Computed values

| compound | space group | system | method | volume [Å³/atom] |
|---|---|---|---|---|
| NiCuAl₂ | P4/mmm, tetragonal | - | DFT (PBEsol) | 12.3 |
| Li₃BiS₃ | R3c, rhombohedral | at 5 gigapascals | DFT (r2SCAN) | 17.6 |